MoMn5 (C2/m) / vdW-DF-cx / density of states within about 0.2 eV of the Fermi level 1.429 states/eV per atom / spin polarisation near the Fermi level 35.40 % / largest spin moment on one atom 1.484 μB
LaTi₂CoIr (Cmcm, No. 63) / BEEF-vdW / density of states within about 0.2 eV of the Fermi level 0.989 states/eV per atom
FeNi2S4 (C2/m), on the lattice of FeNi2Se4 / DFT (PBEsol) (remark: doubtful: it relaxed to a cell whose proportions differ from the given one's by over 8%) / density of states within about 0.2 eV of the Fermi level 0.835 states/eV per atom / spin polarisation near the Fermi level -26.13 % / largest spin moment on one atom 2.267 μB
Hf2PtPd (Amm2) / HISS / density of states within about 0.2 eV of the Fermi level 0.429 states/eV per atom / mean Fermi velocity 4.163 10⁵ m/s
Sr₂Au (I4/mcm, No. 140) / hybrid DFT (HSE06) / density of states within about 0.2 eV of the Fermi level 0.686 states/eV per atom
La2Si2Te (R-3m), on the lattice of La2Ge2Te / DFT (r2SCAN) / density of states within about 0.2 eV of the Fermi level 0.374 states/eV per atom / Drude plasma energy (mean over directions) 3.581 eV / Drude plasma energy (in the basal plane) 4.306 eV / Drude plasma energy (along c) 1.179 eV / resistivity times mean free path, ρλ (mean over directions) 23.47 10⁻¹⁶ Ω m² / resistivity times mean free path, ρλ (in the basal plane) 16.54 10⁻¹⁶ Ω m²
Ta₃MoGeP₃ (Amm2, No. 38) / DFT (r2SCAN) / density of states within about 0.2 eV of the Fermi level 0.234 states/eV per atom
CaAl₃Ge (Cm, No. 8), fixed CaGa₃Ge cell / mBEEF / density of states within about 0.2 eV of the Fermi level 0.268 states/eV per atom
Ti2MoRu (Fm-3m) / mBEEF / density of states within about 0.2 eV of the Fermi level 0.943 states/eV per atom / mean Fermi velocity 4.779 10⁵ m/s
YTiN₂ (R-3m, No. 166) / optB88-vdW / density of states within about 0.2 eV of the Fermi level 0.344 states/eV per atom / mean Fermi velocity 5.512 10⁵ m/s
Pt2Si (I4/mmm) / HISS / density of states within about 0.2 eV of the Fermi level 0.195 states/eV per atom / mean Fermi velocity 13.09 10⁵ m/s
MnP-type VS, biaxial ε_∥ = +1%, (001) plane / hybrid DFT (HSE06) / density of states within about 0.2 eV of the Fermi level 0.358 states/eV per atom / energy relative to the unstrained cell 2.204 meV/atom / mean in-plane stress, positive in tension 2.674 GPa
Ti₂C (P-3m1, No. 164) / LAK / density of states within about 0.2 eV of the Fermi level 0.725 states/eV per atom / mean Fermi velocity 2.751 10⁵ m/s / energy relative to the Fd-3m structure 38.86 meV/atom
TiRuAl₂ (P-6m2, No. 187) / DFT (r2SCAN) / density of states within about 0.2 eV of the Fermi level 0.531 states/eV per atom / mean Fermi velocity 3.564 10⁵ m/s / shear modulus (Hill average) 91.15 GPa / Young's modulus (Hill average) 227.2 GPa / elastic constant C11 241.2 GPa / elastic constant C12 91.42 GPa
Re3S5Te (Cm) / rVV10 (remark: doubtful) / density of states within about 0.2 eV of the Fermi level 0.639 states/eV per atom
Ba₂FeAgO₆ (Fm-3m, No. 225) / DFT (r2SCAN) (remark: not the ground state) / density of states within about 0.2 eV of the Fermi level 0.498 states/eV per atom / spin polarisation near the Fermi level -51.88 % / shear modulus (Hill average) 62.50 GPa / Young's modulus (Hill average) 160.0 GPa / largest spin moment on one atom 2.621 μB / Poisson's ratio (Hill average) 0.280
CaRh₂B₂ (Fddd, No. 70) / DFT (r2SCAN) / density of states within about 0.2 eV of the Fermi level 0.180 states/eV per atom
Ca₃ZnAl₃Ga₂ (P-62m, No. 189) / DFT (PBEsol) / density of states within about 0.2 eV of the Fermi level 0.392 states/eV per atom / shear modulus (Hill average) 39.81 GPa / Young's modulus (Hill average) 96.53 GPa / elastic constant C11 98.36 GPa / elastic constant C12 22.91 GPa / elastic constant C13 43.75 GPa
Na₅Ga₂ (R-3m, No. 166) / hybrid DFT (HSE06) / density of states within about 0.2 eV of the Fermi level 0.399 states/eV per atom
Sc4HfCd (P4/mmm) / vdW-DF2 / density of states within about 0.2 eV of the Fermi level 1.637 states/eV per atom
TaTiGe (P-62m) / hybrid DFT (HSE06) (remark: doubtful: the average over energy may be far from the value at the Fermi level itself, and can even change the other way) / density of states within about 0.2 eV of the Fermi level 0.438 states/eV per atom
delafossite PdCoO₂, +1.6% biaxial strain parallel to (10-10), zero out-of-plane strain / DFT (r2SCAN) / density of states within about 0.2 eV of the Fermi level 0.141 states/eV per atom / energy relative to the unstrained cell 9.377 meV/atom / mean in-plane stress, positive in tension 8.853 GPa / mean Fermi velocity 5.475 10⁵ m/s
V₅Ir (Cmmm, No. 65) / SG4 / density of states within about 0.2 eV of the Fermi level 0.775 states/eV per atom
In₂Al₂N₃As (Pm, No. 6), biaxial ε_∥ = -1%, (001) plane / BLYP / density of states within about 0.2 eV of the Fermi level 0.198 states/eV per atom / energy relative to the unstrained cell 1.816 meV/atom / mean in-plane stress, positive in tension -1.701 GPa